At the scalar-relativistic r2SCAN level, the isolated neutral Sc–Au diatomic system (zero of energy at infinitely separated atoms, lowest electronic state obtained) (remark: not checked against measurements) shows an interaction energy at a separation of 0.7 Å of 706.8 eV, an interaction energy at a separation of 0.8 Å of 413.1 eV, an interaction energy at a separation of 0.9 Å of 249.3 eV, an interaction energy at a separation of 1 Å of 154.4 eV, an interaction energy at a separation of 1.1 Å of 97.11 eV and an interaction energy at a separation of 1.2 Å of 61.40 eV.
According to transition-state theory on rev-vdW-DF2//r2SCAN+rVV10, the reaction O-[C4H12NSi]* + Mo(NtBu)2(NMe2)2 → O-Mo(NtBu)2(NMe2)* + [C4H12NSi]NMe2 (Mo(NtBu)2(NMe2)2 = bis(tert-butylimido)bis(dimethylamido)molybdenum) at a full inhibitor layer of bis(dimethylamino)dimethylsilane (bound by SiMe2(NMe2)2 + H* → SiC4H12N* + C2H7N; 1.8 per nm²), less one molecule per cell, on amorphous Al₂O₃ film surface with an areal OH density of 7.2/nm² (10 Pa gas pressure, 1.11 nm² cell) (remark: not checked against measurements; an unconfirmed saddle; crowded by its periodic images; one patch of a glass that a learned potential made; other bonds change too; the slab has a lower form; with estimated vibrations) has a log10 k_fwd (k_fwd in s⁻¹, adsorbed reactant) at 250 °C of -8.6.
At the optB88-vdW//rev-vdW-DF2 level, the reaction TiCl* → Ti* + Cl* on Si-terminated C54-TiSi2(111) (remark: the same calculation in rev-vdW-DF2 missed its lab check) shows an Ea from the adsorbed reactant of 1.29 eV.
At the r2SCAN+rVV10//rev-vdW-DF2 level, additional O adatom on Ir(111) already carrying 7.4 O atoms/nm² (cell cross-section 1.61 nm^2) (remark: the same calculation in rev-vdW-DF2 missed its lab check on clean surfaces) shows a reaction energy of formation from gaseous H₂O and gaseous H₂ of 1.12 eV.